Calculated properties

A gain peak (mostly the rock of CH3 bonded to N) in the infrared difference spectrum (after less before, reacting groups only, field normal to the surface, 20 cm-1 line width) of the step O-H* + Hf(NMe2)4 → O-Hf(NMe2)3* + HNMe2 on 4H-SiC(0001) surface with each topmost Si atom terminated by one OH group (lateral cell size 1.0 nm²) was studied in r2SCAN+rVV10 (remark: not checked against measurements; an idealized termination; the product may have lower forms), where its IR intensity increase ΔI per cell, as one line of the same peak height equals 19 km/mol. Within r2SCAN, a Ga atom (bonded to 4 O; 3.24 Å from the defect) at an O vacancy (charge 0; the missing O was bonded to 2 Ga and 1 Zn; nearest metals Ga at 1.7 Å, Ga at 1.7 Å, Zn at 2.8 Å, Ga at 3.2 Å and Ga at 3.3 Å) in amorphous In-Ga-Zn oxide (In:Ga:Zn = 1:3:2) (remark: such values missed their lab check; a learned potential made the glass) is found to have a gallium-71 quadrupolar coupling C_Q of 19.4 MHz and an asymmetry ηQ of the quadrupole coupling tensor of 0.71.